Crystal & Symmetry & Method & Remark & Energy relative to the composition-weighted average of YSc$_3$Sb$_4$ and YSc$_3$As$_4$ in their Cmmm forms [meV/atom] \\
\hline
Y2Sc6Sb3As5 & Imm2 & TM & doubtful: it includes the strain energy of another functional's geometry & 58.09 \\
Sc$_6$Y$_2$Sb$_7$As & Imm2 & TM & doubtful: it includes the strain energy of another functional's geometry & 10.44 \\